Within r2SCAN+rVV10, a C atom (in C4H10Al; bonded to 3 H and C; one of 2 alike) of reacted AlEt3 (split into C4H10Al (on Ge) and C2H5 (on Ge)) on clean Ge(100)-p(2×2) with buckled dimers (surface coverage 0.78 nm⁻²) (remark: other products may be lower) is found to have an internuclear distance of the carbon-hydrogen bond of 1.09 Å, a bond distance R(C–C) of 1.53 Å and a height above the topmost non-hydrogen atom of the adsorbate-free surface of 1.8 Å. A C atom (bonded to H and 2 C, and to Co of the surface; one of 3 alike) of intact adsorbed benzotriazole on pristine cobalt (0001) substrate (surface coverage 1.19 nm⁻²) was studied in r2SCAN+rVV10, where its internuclear distance of the carbon-hydrogen bond equals 1.08 Å, its shortest C–C bond length equals 1.42 Å, its longest C-C bond distance equals 1.44 Å, its carbon–cobalt bond distance to the surface equals 2.12 Å and its height above the topmost non-hydrogen atom of the adsorbate-free surface equals 2.3 Å. Within r2SCAN+rVV10, a C atom (bonded to H, 2 C and Ru; one of 7 alike) of intact adsorbed Ru(EtCp)2 on fluorinated monoclinic HfO₂(001) with 7.6 × 10¹⁴ bridging F atoms/cm² (surface coverage 0.95 nm⁻²) (remark: one of several forms of this termination; the surface is metastable, as it has a lower form) is found to have an internuclear distance of the carbon-hydrogen bond of 1.08 Å, a bond distance R(C–C) of 1.43 Å, an internuclear distance of the carbon-ruthenium bond of 2.18 Å and a height above the topmost non-hydrogen atom of the adsorbate-free surface of 5.1 Å. Within r2SCAN+rVV10, a C atom (bonded to H and 2 C; C-C 1.38 to 1.42 Å) of intact adsorbed HfCp(NMe2)3 on beta-Si₃N₄ (0001) (clean surface) (surface coverage 0.67 nm⁻²) (remark: the surface is metastable, as it has a lower form; partly dissociated, with a bond stretched by over 18%; at best metastable, as a reacted form is lower) is found to have an internuclear distance of the carbon-hydrogen bond of 1.08 Å and a height above the topmost non-hydrogen atom of the adsorbate-free surface of 3.2 Å. Within r2SCAN+rVV10, a C atom (in C3H7O; bonded to H, O and 2 C) of reacted Ti(OiPr)4 (split into C9H21O3Ti (on Mo and O) and C3H7O (on Mo)) on Mo(110), with half a layer of O in threefold hollows (2×1) (coverage 0.55 per nm²) (remark: other products may be lower) is found to have an internuclear distance of the carbon-hydrogen bond of 1.09 Å, an internuclear distance of the carbon-oxygen bond of 1.47 Å, a shortest C–C bond length of 1.50 Å, a longest C-C bond distance of 1.51 Å and a height above the topmost non-hydrogen atom of the adsorbate-free surface of 1.7 Å. Within r2SCAN+rVV10, a C atom (in a molecule with no bond to the surface; bonded to 3 H and C; one of 3 alike) of intact adsorbed PEt3 on silanol-terminated SiO₂ (α-cristobalite, (101) face) with 4.9 single ≡Si–OH sites per nm² (surface coverage 0.61 nm⁻²) is found to have an internuclear distance of the carbon-hydrogen bond of 1.09 Å, a bond distance R(C–C) of 1.52 Å and a height above the topmost non-hydrogen atom of the adsorbate-free surface of 2.3 Å. A C atom (bonded to 3 H and C; one of 2 alike) of intact adsorbed Et2S on bare Cu(111) (coverage 1.14 per nm²) was studied in r2SCAN+rVV10, where its internuclear distance of the carbon-hydrogen bond equals 1.09 Å, its bond distance R(C–C) equals 1.51 Å and its height above the topmost non-hydrogen atom of the adsorbate-free surface equals 3.6 Å.